TaTiGe2Sb2 (space group P4mm) / r2SCAN / interband ε2 (0.5 eV): 23 / interband ε2 (0.75 eV): 18 / interband ε2 (1 eV): 19 / interband ε2 (1.25 eV): 14 / interband ε2 (1.5 eV): 13 / interband ε2 (2 eV): 22
RhNiTa (space group P63/mmc) / r2SCAN / interband ε2 (3 eV): 25 / interband ε2 (5 eV): 13